First-principles data

1. monoclinic As2 Ba1 Ca1 Pt1 (space group C2/m), without spin polarization: r2SCAN meta-GGA ρ 6.71 g/cm3, cohesive energy per atom 4.24 eV atom⁻¹, DOS(E_F) 0.202 per eV per atom
2. rhombohedral Cu4 Ir1 Mn3 (space group R-3m): r2SCAN meta-GGA net spin moment 0.0 Bohr magnetons per atom
3. Sr2HfS4 (space group I-42d), (110) surface: r²SCAN+rVV10 surface energy σ 0.4 J m⁻²
4. manganese metagermanate ilmenite: r²SCAN+U shear modulus G 70 GPa, modulus of elasticity in tension 186 GPa
5. monoclinic Mg2 O4 Ta1 (space group Cm), without spin polarization: r2SCAN meta-GGA enthalpy of formation -2.9 eV atom⁻¹
6. hexagonal Al2 Be3 C3 (space group P6_3/mmc): HSE06 hybrid DFT computed direct band gap 2.66 eV
7. orthorhombic Cd1 Li2 Sn1 Te4 (space group Pmn2_1), (110) surface: r²SCAN+rVV10 surface energy σ 0.3 J m⁻²
8. cubic Fe1 Ir2 Mg1 (space group Fm-3m): r2SCAN meta-GGA B_0 211 GPa
9. CsAl2I7 (space group Pnma): HSE06 hybrid DFT computed bandgap energy 3.8 eV
10. CaSn2O4 (space group Imma): r2SCAN meta-GGA average voltage vs. Li down to 1.5 V 1.88 V, specific capacity for lithium down to 1.5 V 105 mAh/g, ΔV/V (Li half-cell, discharged to 1.5 V) 6 %, capacity fraction attributable to Sn if fully reduced 100 %
11. Ba2Hg6ScCr3Os4O24 (space group R-3): r²SCAN+rVV10 largest site-resolved magnetic moment 2.37 μB, magnetisation μ_0M 0.07 T, energy gain of the FM state over the most stable alternative spin configuration -119 meV per magnetic atom
12. ScAl2N3 (space group Pnma): r2SCAN meta-GGA computed direct band gap 2.06 eV
13. monoclinic Al2 As2 Sn1 (space group P2_1/c): r²SCAN+rVV10 net spin moment 0.0 Bohr magnetons per atom
14. rhombohedral Cu1 La3 O5 (space group R3m): r2SCAN meta-GGA computed direct band gap 2.89 eV
15. triclinic Fe10 O30 V9 (space group P1): r²SCAN+U V/N 10 Å³/atom
16. orthorhombic Br2 Cs1 Mn2 Sb1 (space group P222): r2SCAN meta-GGA net spin moment 0.4 Bohr magnetons per atom
17. tetragonal B1 Cr2 In1 S6 (space group P4_2/nnm): r²SCAN+rVV10 enthalpy of formation -0.6 eV atom⁻¹
18. trigonal Li6 O4 (space group P3m1): r2SCAN meta-GGA ρ 2.10 g/cm3, cohesive energy per atom 3.82 eV atom⁻¹
19. Sr3PbPoTe3 (space group Pm-3m): r²SCAN+rVV10 ρ 5.95 g/cm3, cohesive energy per atom 3.92 eV atom⁻¹
20. tetragonal Nb1 Pd9 V2 (space group I4/mmm): r2SCAN meta-GGA largest site-resolved magnetic moment 1.70 μB, magnetisation μ_0M 0.00 T, magnitude of the spin polarisation of the Fermi-level density of states 0.00 %, energy gain of the FM state over the most stable alternative spin configuration -72 meV per magnetic atom
21. trigonal Al1 P1 Si1 (space group P3m1): AFQMC on cohesion (with the RPA's size correction) AFQMC cohesive energy 4.41 eV atom⁻¹, relative correlation contribution to the cohesive energy 38 %
22. Ti6VTc3O20 (space group I41md): r²SCAN+U energy by which the lowest altermagnetic ordering is favored over its best non-AM competitor -9.8 meV per magnetic atom
23. triclinic Ba1 Se6 Sn1 Y2 (space group P-1): r2SCAN meta-GGA net spin moment 0.0 Bohr magnetons per atom
24. trigonal Br6 Po1 Ru1 (space group P-31c): HSE06+D3 net spin moment 0.0 Bohr magnetons per atom